First-principles data

single gas-phase pair of neutral Lu and Ta atoms, lowest electronic state found, spin-unrestricted; scalar-relativistic r2SCAN; S² expectation value at an internuclear distance of 0.9 Å: 2.01; S² expectation value at an internuclear distance of 1 Å: 2.01; S² expectation value at an internuclear distance of 1.1 Å: 2.01; S² expectation value at an internuclear distance of 1.2 Å: 2.01; S² expectation value at an internuclear distance of 1.3 Å: 2.01; S² expectation value at an internuclear distance of 1.4 Å: 1.01